When Cr on Al's site in rhombohedral LaAlO3 in R-3c (in its lowest form at each charge) is calculated with DD-r²SCAN (remark: not checked against measurements), the (+/0) defect level above the top of the valence band is 1.66 eV.
We ran DFT-HSE06 on Pt on Hf's site in HfZrO4 in P-1 (an ordered alloy) (remark: spin-orbit coupling matters here, and is left out; less sure for a partly filled d or f shell; a charge may not be stable; the carriers may be the host's own; the host's gap may be too narrow) and found that its (2+/+) defect level above the top of the valence band is 0.03 eV and its (2+/+) defect level below the bottom of the conduction band is 5.42 eV.
We ran DFT-HSE06 on Ag_C in cubic diamond (carbon) (total magnetic moment 3 μB for q = 0 and 2 μB for q = -1) (remark: the spin is unsure) and found that its (0/-) defect level above the top of the valence band is 3.34 eV and its (0/-) defect level below the bottom of the conduction band is 1.96 eV.
When the (Ge_Al + V_N) complex in wurtzite aluminium nitride in P6₃mc (spin-polarized, total moment 0 μB at charge state 0 and 1 μB at charge state -1, not the lowest-energy structure but a metastable one at charge state 0) is calculated with HISS (remark: one charge is never the lowest (negative U); this method missed its lab check), the (0/-) defect level above the top of the valence band is 5.32 eV and the (0/-) defect level below the bottom of the conduction band is 1.30 eV.
When Al_Si in zircon-type hafnium(IV) silicate is calculated with DFT-HSE06 (remark: the carriers may be the host's own; a charge may not be stable; the host's gap may be too narrow; not checked against measurements), the (+/0) defect level above the top of the valence band is 0.21 eV and the (+/0) defect level below the bottom of the conduction band is 7.03 eV.
We ran DD-RSH-CAM on Li_Al in zinc-blende aluminium antimonide (remark: spin-orbit coupling matters here, and is left out; may be too deep; a less sure level) and found that its (-/2-) defect level above the top of the valence band is 0.66 eV and its (-/2-) defect level below the bottom of the conduction band is 1.13 eV.
When interstitial S inside the layer in free-standing monolayer 2H-MoS2 is calculated with DFT-HSE06 (remark: the same atoms are lower as another defect; a charge is only barely stable; such values missed their lab check), the (0/-) defect level above the top of the valence band is 2.12 eV, the (0/-) defect level below the bottom of the conduction band is 0.10 eV and the (0/-1) charge transition level relative to the vacuum level is -4.26 eV.
When Co_Zr in tetragonal zirconium oxide is calculated with r²SCAN with HSE06 band edges (remark: less sure for a partly filled d or f shell; a lower state may be missing; the host's gap may be too narrow; this method missed its lab check), the (2-/4-) defect level above the top of the valence band is 5.34 eV and the (2-/4-) defect level below the bottom of the conduction band is 0.37 eV.
When Ba on Ga's site in ZnInGaO4 in R3m is calculated with DFT-HSE06 (remark: the carriers may be the host's own; a charge may not be stable; the host's gap may be too narrow; not checked against measurements), the (+/0) defect level above the top of the valence band is 0.43 eV and the (+/0) defect level below the bottom of the conduction band is 2.63 eV.
We ran DFT-r2SCAN on the (As_Si + C_O) complex in quartz (silicon(IV) oxide) in P3₂21 (total magnetic moment 1 μB for q = +2 and 0 μB for q = +1) (remark: it has rearranged away from the named sites; the same atoms are lower as another defect; this method missed its lab check) and found that its (2+/+) defect level above the top of the valence band is 0.30 eV and its (2+/+) defect level below the bottom of the conduction band is 6.31 eV.
We ran r²SCAN+rVV10 with HSE06 band edges + a hydrogenic model with r²SCAN's band mass on Fᵢ in galena (lead sulphide) in Fm-3m (remark: a lower state may be missing; spin-orbit coupling matters here, and is left out; this method missed its lab check) and found that its (0/-) defect level above the top of the valence band is 0.00 eV and its (0/-) defect level below the bottom of the conduction band is 0.80 eV.
When Sb on Ga's site in zinc-blende GaP in F-43m (net spin 0 μB at charge +2 and 1 μB at charge +1) is calculated with HISS (remark: this method missed its lab check), the (2+/+) defect level above the top of the valence band is 1.35 eV and the (2+/+) defect level below the bottom of the conduction band is 1.19 eV.